## L11 PtCu in R-3m
BEEF-vdW results
mean density of states in a window of roughly ±0.2 eV centred on E$_{F}$: 0.430 states/eV per atom
mean Fermi speed: 7.428 10⁵ m/s
intraband plasma frequency ω$_{p}$ (isotropic average): 6.778 eV
ω$_{p}$ (basal plane): 7.546 eV
intraband plasma energy for polarisation parallel to the c axis: 4.891 eV
(ρλ)_avg over directions: 8.519 10⁻¹⁶ Ω m²

## Nb2Ru2CN in Pm
GGA-PBEsol results
average volume per atom: 12.1 Å3/atom